DFT results

Formula; Symmetry; Case; Theory; Result
monoclinic Mn₃Mg₂O₈; C2/m, monoclinic; -; r2SCAN+U; "maximum local magnetic moment 2.63 μ_B; magnetization 0.00 T; energy advantage of parallel spin alignment over the best alternative arrangement -3 meV per magnetic atom"
monoclinic TiZr₂N₂; C2/m, monoclinic; -; DFT (r2SCAN); ΔHf -1.64 eV per atom
monoclinic CoMgO₂; P2₁/m, monoclinic; u: 10.7, double counting: following, bands: pbesol, kelvin: 600; PBEsol+DMFT at 600 K with U = 10.7 eV, paramagnetic; "charge gap of the paramagnetic DMFT solution 5.0 eV; maximum persistent local magnetic moment along one axis in the paramagnetic state (DMFT) 2.91 μ_B; largest instantaneous local magnetic moment along one axis from DMFT 2.92 μ_B"
tetragonal TlY₂LiO; P4/mmm, tetragonal; (211)-oriented surface; DFT (r2SCAN); E_vac − EF 3.06 eV
orthorhombic chromium(III) vanadate; Cmcm, orthorhombic; -; r2SCAN+U; "ρ 4.01 g/cm^3; energy above the convex hull of competing phases -6 meV atom⁻¹"
cubic RhMnTi₂; Fm-3m, cubic; -; DFT (r2SCAN); "shear modulus 96 GPa; Young's modulus E 249 GPa"
orthorhombic Cs₃SbH₂; Pnma, orthorhombic; -; DFT (r2SCAN); net spin moment 0.00 Bohr magnetons per atom
MnFe2Ga3; C2/m; -; DFT (r2SCAN); incompressibility 128 GPa